First-principles data

HgIF (space group #11) by r²SCAN+rVV10 => average Bader charge of Hg 0.90 e, average Bader charge of I -0.19 e, average Bader charge of F -0.71 e
Sc4PtCu2Zn (space group R-3m) by r2SCAN => average Bader charge of Sc 1.54 e, average Bader charge of Pt -2.36 e, average Bader charge of Cu -1.25 e, average Bader charge of Zn -1.29 e
Cs2Sn3Se7 (space group #15) by r²SCAN+rVV10 => average Bader charge of Cs 0.84 e, average Bader charge of Sn 1.33 e, average Bader charge of Se -0.81 e
BaMnIrP2 (space group #119) by r2SCAN => average Bader charge of Ba 1.33 e, average Bader charge of Mn 0.82 e, average Bader charge of Ir -0.58 e, average Bader charge of P -0.78 e
La4BiSb2Te (space group #10) by r²SCAN+rVV10 => average Bader charge of La 1.57 e, average Bader charge of Bi -1.57 e, average Bader charge of Sb -1.67 e, average Bader charge of Te -1.37 e
SrMnPu2N4 (space group Cmcm) by r2SCAN => average Bader charge of Sr 1.48 e, average Bader charge of Mn 1.19 e, average Bader charge of Pu 1.95 e, average Bader charge of N -1.64 e
Gd2Au (space group Pnma) by r2SCAN => average Bader charge of Gd 1.24 e, average Bader charge of Au -2.49 e
Sr2GaAlTe5 (space group #36) by r²SCAN+rVV10 => average Bader charge of Sr 1.48 e, average Bader charge of Ga 0.68 e, average Bader charge of Al 1.87 e, average Bader charge of Te -1.10 e
ScMnNi (space group #74) by r2SCAN => average Bader charge of Sc 1.42 e, average Bader charge of Mn -0.30 e, average Bader charge of Ni -1.12 e
C16H16CuN2O10 (space group P-1) by r²SCAN+rVV10 => average Bader charge of N 0.30 e, average Bader charge of H 0.15 e, average Bader charge of Cu 1.30 e, average Bader charge of C 0.31 e, average Bader charge of O -0.92 e
3R-NbS2 (space group R3m) by r²SCAN+rVV10 => average Bader charge of Nb 1.74 e, average Bader charge of S -0.87 e
CrRh5Ir2 (space group I4/mmm) by r2SCAN => average Bader charge of Cr 1.02 e, average Bader charge of Rh -0.16 e, average Bader charge of Ir -0.11 e
C14H16S4 (space group #2) by r²SCAN+rVV10 => average Bader charge of C -0.08 e, average Bader charge of H 0.01 e, average Bader charge of S 0.25 e
Y3SnSe6 (space group #36) by r²SCAN+rVV10 => average Bader charge of Y 1.97 e, average Bader charge of Sn 1.07 e, average Bader charge of Se -1.16 e
PdPtAuZn (space group F-43m) by r2SCAN => average Bader charge of Pd -0.07 e, average Bader charge of Pt -0.42 e, average Bader charge of Au -0.16 e, average Bader charge of Zn 0.65 e
K3Ce2PaS6 (space group C2/m) by r²SCAN+rVV10 => average Bader charge of K 0.80 e, average Bader charge of Ce 1.80 e, average Bader charge of Pa 2.14 e, average Bader charge of S -1.36 e
ordered Na0.5Li0.5GaCl4 (space group #119) by r²SCAN+rVV10 => average Bader charge of Na 0.90 e, average Bader charge of Li 0.94 e, average Bader charge of Ga 1.67 e, average Bader charge of Cl -0.65 e
SrGe4O9 (space group #150) by r2SCAN => average Bader charge of Sr 1.74 e, average Bader charge of Ge 2.51 e, average Bader charge of O -1.31 e
Zr2Ta4Zn3C3 (space group #15) by r2SCAN => average Bader charge of Zr 1.63 e, average Bader charge of Ta 1.25 e, average Bader charge of Zn -0.71 e, average Bader charge of C -2.04 e
LiSrBrCl2 (space group #11) by r²SCAN+rVV10 => average Bader charge of Li 0.91 e, average Bader charge of Sr 1.62 e, average Bader charge of Br -0.82 e, average Bader charge of Cl -0.86 e
Zr2MnGa (space group #123) by r2SCAN => average Bader charge of Zr 0.90 e, average Bader charge of Mn -0.67 e, average Bader charge of Ga -1.13 e
Zr2Rh3Ga9 (space group #63) by r2SCAN => average Bader charge of Zr 1.47 e, average Bader charge of Rh -1.12 e, average Bader charge of Ga 0.05 e
Y6Fe2Pd (space group #71) by r2SCAN => average Bader charge of Y 1.05 e, average Bader charge of Fe -1.83 e, average Bader charge of Pd -2.63 e
Pt3B (space group #17) by r2SCAN => average Bader charge of Pt -0.17 e, average Bader charge of B 0.52 e